Calculated properties

Crystal & Space group & System & Theory & Computed energy band gap [eV] \\
\hline
Ti$_{2}$Te$_{3}$ & C2/m & (010)-oriented surface, film thickness 5.6 Å & TM & 0.00 \\
Ba4InO & I41/a & (001) surface, 13.5 Å film & r²SCAN+rVV10 & 0.00 \\
GaZnSr & P6$_{3}$/mmc & (11-20)-oriented surface, film thickness 6.8 Å & HSE06 & 0.00 \\
Ge$_{2}$Sb$_{4}$STe$_{7}$ & Pm & - & rVV10 & 0.27 \\